{"compound": "tetragonal zinc aluminum telluride (ZnAl2Te4)", "space_group": "No. 82", "system": "(102) facet", "method": "r2SCAN", "specific surface energy [J m-2]": 0.5}
{"compound": "hexagonal Sc2MoC2N(10-11) slab", "space_group": "No. 194", "method": "r2SCAN", "remark": "perhaps lowered by a distortion", "specific surface energy [J m-2]": 2.0}